DFT results

PtAl2 in Fm-3m, fluorite-type structure, in biaxial tension in (100), equal strains in the plane, free along its normal by r²SCAN (remark: past the first instability in r2SCAN) => d(Al–Al) of the most stretched bond at a biaxial strain of 24% 3.657 Å, d(Al–Al) of the most stretched bond at a biaxial strain of 26% 3.716 Å, d(Al–Al) of the most stretched bond at a biaxial strain of 28% 3.775 Å, d(Al–Al) of the most stretched bond at a biaxial strain of 30% 3.834 Å